Calculated properties

- the aqueous cleavage of the In-As bond of In(OH)2(H2O)-AsH2 (a cluster model of InAs) by HF, no further explicit waters, etchant at 1 mol/L, an alternative to the lowest path found, a path on which the metal first binds the new group: LC-ωPBE-D3(BJ)/SMD//B3LYP-D4 (remark: this method missed its lab check; the metal has fewer neighbors than in many solids, so may react far more easily than its film; the metal may hold too few waters; ωB97M-V's barriers on metals are below measured ones) activation free energy at 25 °C (largest rise from the reactants or any earlier minimum) 100.5 kJ mol⁻¹
- H3PO4-mediated Sn–O bond scission in aqueous Sn(CH3)(OH)2-OSn(OH)2CH3 (a molecular model of a tin-oxo photoresist), 3 further explicit waters, etchant at 1 mol/L, a path on which the metal first binds the new group: PBE0-D3(BJ)/SMD//B3LYP-D4 (remark: this method missed its lab check; a deeper minimum may come first, from which it would be higher; rough, as its top isn't a saddle; the metal has fewer neighbors than in many solids, so may react far more easily than its film; the metal may hold too few waters; ωB97M-V's barriers on metals are below measured ones; forms with a further bridge, which can be much lower, were left out) activation free energy at 25 °C (largest rise from the reactants or any earlier minimum) 33.4 kJ mol⁻¹, log10 of the Eyring rate constant per bond (s⁻¹) at 25 °C and 1 M etchant 6.9
- the aqueous oxidation of the Ge-H bond of Ge(GeH3)(OH)2-H (a cluster model of germanium) by H2O2, 3 further explicit waters, etchant at 1 mol/L, multistep oxidation: ωB97M-V/SMD//B3LYP-D4 (remark: this method missed its lab check; ωB97M-V's barriers for Ge and SiGe are far above those from measured etch rates) activation free energy at 25 °C (largest rise from the reactants or any earlier minimum) 146.0 kJ mol⁻¹, log10 of the Eyring rate constant per bond (s⁻¹) at 25 °C and 1 M etchant -12.8, dilute-limit log k at 25 °C (k = second-order Eyring rate constant per bond in M⁻¹ s⁻¹) -12.8
- the aqueous cleavage of the Si-O bond of Si(OSiH3)2F-OSiH3 (a cluster model of SiO2) by water (helped by acetic acid), 3 further explicit waters, etchant at 1 mol/L, associative path: LC-ωPBE-D3(BJ)/SMD//B3LYP-D4 (remark: this method missed its lab check) activation free energy at 25 °C (largest rise from the reactants or any earlier minimum) 58.9 kJ mol⁻¹, log10 of the Eyring rate constant per bond (s⁻¹) at 25 °C and 1 M etchant 2.5
- H3PO4-induced splitting of YCl2(H2O)-OY(OH)2(H2O) (Y2O3 model cluster) at its Y–O bond under aqueous conditions, 3 further explicit waters, etchant at 1 mol/L, an alternative to the lowest path found, a path on which the metal first binds the new group: ωB97M-V/C-PCM//B3LYP-D4 (remark: this method missed its lab check; the metal has fewer neighbors than in many solids, so may react far more easily than its film; the metal may hold too few waters; ωB97M-V's barriers on metals are below measured ones; forms with a further bridge, which can be much lower, were left out) activation free energy at 25 °C (largest rise from the reactants or any earlier minimum) 71.7 kJ mol⁻¹
- reaction of aqueous OH⁻ and N(CH3)4⁺ with Si(SiH3)2(OH)-H that breaks its Si-H bond (a cluster representing silicon), 3 further explicit waters, etchant at 1 mol/L, its parts already together, an alternative to the lowest path found, associative path: PBE0-D3(BJ)/SMD//B3LYP-D4 (remark: this method missed its lab check) activation free energy at 25 °C (largest rise from the reactants or any earlier minimum) 60.8 kJ mol⁻¹
- the aqueous cleavage of the Ge-Si bond of Ge(OH)2-Si on an edge of a ten-atom cage cut from silicon and capped with H, as on a (100) face, with Si elsewhere (a cluster model of SiGe) by OH⁻, 3 further explicit waters, etchant at 1 mol/L, associative path: ωB97M-V/SMD//B3LYP-D4 (remark: this method missed its lab check; ωB97M-V's barriers for Ge and SiGe are far above those from measured etch rates) activation free energy at 25 °C (largest rise from the reactants or any earlier minimum) 66.3 kJ mol⁻¹, log10 of the Eyring rate constant per bond (s⁻¹) at 25 °C and 1 M etchant 1.2, dilute-limit log k at 25 °C (k = second-order Eyring rate constant per bond in M⁻¹ s⁻¹) 1.2
- reaction of the HF2⁻ anion with SiF3–NHBH2 (model compound for SiBN) that cleaves the Si–N linkage in water, 3 further explicit waters, etchant at 1 mol/L, associative path: ωB97M-V/C-PCM//B3LYP-D4 (remark: this method missed its lab check; ωB97M-V's Si-N barriers are far below those from measured etch rates) activation free energy at 25 °C (largest rise from the reactants or any earlier minimum) 54.4 kJ mol⁻¹, log10 of the Eyring rate constant per bond (s⁻¹) at 25 °C and 1 M etchant 3.3
- cleavage of the Si–O bond in Si(OH)3-OH by OH⁻ in aqueous solution, 1 further explicit water, etchant at 1 mol/L, associative path: ωB97M-V/C-PCM//B3LYP-D4 (remark: this method missed its lab check; with so few waters the barrier may be far off) activation free energy at 25 °C (largest rise from the reactants or any earlier minimum) 42.4 kJ mol⁻¹, log10 of the Eyring rate constant per bond (s⁻¹) at 25 °C and 1 M etchant 5.4
- reaction of the OH⁻ anion with AlF2(H2O)–OAl(OH)2(H2O) (model compound for Al2O3) that cleaves the Al–O linkage in water, 3 further explicit waters, etchant at 1 mol/L, hydrolysis: LC-ωPBE-D3(BJ)/SMD//B3LYP-D4 (remark: this method missed its lab check; the metal has fewer neighbors than in many solids, so may react far more easily than its film; the metal may hold too few waters; ωB97M-V's barriers on metals are below measured ones; forms with a further bridge, which can be much lower, were left out) activation free energy at 25 °C (largest rise from the reactants or any earlier minimum) 19.7 kJ mol⁻¹, log10 of the Eyring rate constant per bond (s⁻¹) at 25 °C and 1 M etchant 9.3
- reaction in water of the HF2⁻ anion with the silicon nitride model compound Si(NH2)3-NH2 to break the Si–N bond, 2 further explicit waters, etchant at 1 mol/L, an alternative to the lowest path found, associative path: DLPNO-CCSD(T)/CBS//B3LYP-D4 plus ωB97M-V/SMD solvation (remark: this method missed its lab check; ωB97M-V's Si-N barriers are far below those from measured etch rates) activation free energy at 25 °C (largest rise from the reactants or any earlier minimum) 53.1 kJ mol⁻¹
- H3PO4-induced Sb-O bond rupture in aqueous solution for Sb(OH)2-OSb(OH)2, a cluster mimic of the native oxide of III-V compounds of Sb, 3 further explicit waters, etchant at 1 mol/L, an alternative to the lowest path found, associative path: LC-ωPBE-D3(BJ)/SMD//B3LYP-D4 (remark: this method missed its lab check; rough, as a constrained structure stands in for a saddle) activation free energy at 25 °C (largest rise from the reactants or any earlier minimum) 29.0 kJ mol⁻¹
- aqueous-phase hydrolysis of the Al-As linkage by H3O⁺ in the Al(OH)2(H2O)-AsH2 cluster representing AlAs, 3 further explicit waters, etchant at 1 mol/L, an alternative to the lowest path found, hydrolysis: LC-ωPBE-D3(BJ)/SMD//B3LYP-D4 (remark: this method missed its lab check; the metal has fewer neighbors than in many solids, so may react far more easily than its film; the metal may hold too few waters; ωB97M-V's barriers on metals are below measured ones) activation free energy at 25 °C (largest rise from the reactants or any earlier minimum) 42.0 kJ mol⁻¹
- H3O⁺-assisted cleavage of the Si-Si bond in the silicon model cluster SiHF2-SiH3 by HF in water, 3 further explicit waters, etchant at 1 mol/L, its parts already together, associative path: r2SCAN-D4/SMD//B3LYP-D4 (remark: this method missed its lab check) activation free energy at 25 °C (largest rise from the reactants or any earlier minimum) 107.9 kJ mol⁻¹, log10 of the Eyring rate constant per bond (s⁻¹) at 25 °C and 1 M preassociated etchant -6.1
- aq. Br2 oxidation of Al(OH)2(H2O)-AsH2 (Al-As bond, AlAs cluster model), 3 further explicit waters, etchant at 1 mol/L, multistep oxidation: ωB97M-V/SMD//B3LYP-D4 (remark: this method missed its lab check; rough, as its top isn't a saddle; the metal has fewer neighbors than in many solids, so may react far more easily than its film; the metal may hold too few waters; ωB97M-V's barriers on metals are below measured ones) activation free energy at 25 °C (largest rise from the reactants or any earlier minimum) 4.7 kJ mol⁻¹, log10 of the Eyring rate constant per bond (s⁻¹) at 25 °C and 1 M etchant 12.0
- the aqueous cleavage of the B-O bond of BF2-OSi(OH)3 (a cluster model of borosilicate glass) by two HF, 3 further explicit waters, etchant at 1 mol/L, its parts already together, associative path: ωB97M-V/C-PCM//B3LYP-D4 (remark: this method missed its lab check; rough, as its top isn't a saddle) activation free energy at 25 °C (largest rise from the reactants or any earlier minimum) 82.3 kJ mol⁻¹, log10 of the Eyring rate constant per bond (s⁻¹) at 25 °C and 1 M preassociated etchant -1.6